DFT results

- In₃Al₃P₅Sb [P3m1], (10-10) biaxial strain, ε = -1.5%: r²SCAN density of states within about 0.4 eV of the Fermi level 0.065 states/eV per atom, energy relative to the unstrained cell 4.739 meV/atom, mean in-plane stress, positive in tension -2.107 GPa
- CrZn₆Ga₆ [C2/m]: r²SCAN density of states within about 0.4 eV of the Fermi level 0.340 states/eV per atom, spin polarisation near the Fermi level -9.45 %, largest spin moment on one atom 3.278 μB
- WPdSi [Pnma]: GGA-PBEsol density of states within about 0.4 eV of the Fermi level 0.604 states/eV per atom, shear modulus (Hill average) 62.74 GPa, Young's modulus (Hill average) 173.2 GPa, Poisson's ratio (Hill average) 0.380, longitudinal speed of sound in a polycrystal 5.095 km/s, transverse speed of sound in a polycrystal 2.240 km/s
- Ni12AlBi3 [P4/mmm]: WC density of states within about 0.4 eV of the Fermi level 0.758 states/eV per atom
- Sn₅Ge₆C [P3m1]: MS2 density of states within about 0.4 eV of the Fermi level 0.173 states/eV per atom
- AuIn₂ [Pnma], (100) biaxial strain, ε = +1.6%: TM density of states within about 0.4 eV of the Fermi level 0.403 states/eV per atom
- Ir₂Sn [Pnma]: N12 density of states within about 0.4 eV of the Fermi level 0.573 states/eV per atom
- Nb₄Se₃S₅ [Cm], ordered Cm structure with 58% unlike-atom pairs: HSE06+D3(BJ) density of states within about 0.4 eV of the Fermi level 0.434 states/eV per atom
- PtNi₁₅ [P-6m2]: LDA density of states within about 0.4 eV of the Fermi level 1.794 states/eV per atom, spin polarisation near the Fermi level -54.37 %, largest spin moment on one atom 0.606 μB
- ScAuAl [P-62c], +1.6% biaxial strain in the (10-10) plane: HSE density of states within about 0.4 eV of the Fermi level 0.358 states/eV per atom, mean in-plane stress, positive in tension 2.909 GPa
- InCuO [P2₁/m]: HSE density of states within about 0.4 eV of the Fermi level 0.066 states/eV per atom
- Zn₂PtO₄ [Imma], ordered Imma structure with 62% unlike-atom pairs: EV93 density of states within about 0.4 eV of the Fermi level 0.509 states/eV per atom
- ZrPt₃Se₅Te₃ [P3m1], +0.75% shear, axes [11-20] and [1-100]: rev-vdW-DF2 density of states within about 0.4 eV of the Fermi level 0.347 states/eV per atom, energy relative to the unstrained cell 0.185 meV/atom, shear stress 0.349 GPa
- FeRuN₄ [P2₁2₁2]: vdW-DF2 density of states within about 0.4 eV of the Fermi level 0.730 states/eV per atom
- SrLaCu₂Ge₁₂ [I4/mmm], (100) biaxial strain, ε = +0.5%: GAM density of states within about 0.4 eV of the Fermi level 0.441 states/eV per atom
- TiNiAl₆ [C2]: GGA-PBEsol density of states within about 0.4 eV of the Fermi level 0.416 states/eV per atom